First-principles data

Formula; Case; Method; Remark; Quadrupole coupling eQVzz/h of ²⁷Al [MHz]; Field-gradient asymmetry η; Net spin on the atom (in its Voronoi cell) [electrons]; Net s spin on the atom (in its PAW sphere) [electrons]; Net p spin on the atom (in its PAW sphere) [electrons]; Net d spin on the atom (in its PAW sphere) [electrons]
aluminum nitride; scandium dopant on an aluminum site next to an oxygen dopant on a nitrogen site, charge 0, spin 1/2, about C1 symmetry, nucleus: Al with 4 N at 1.87 to 1.91 Å, 3.0 Å from the atom with the most spin; HSE06; -; -2.36; 0.38; 0.063; -0.001; 0.005; 0.007
α-aluminum oxide; oxygen self-interstitial next to a lanthanum dopant on an aluminum site, charge -1, spin 1/2, about C1 symmetry, nucleus: Al with 6 O at 1.80 to 2.05 Å, 2.41 Å from the atom with the most spin; HSE06; this charge is never the stable one; -6.62; 0.81; -0.006; -0.002; -0.003; -0.001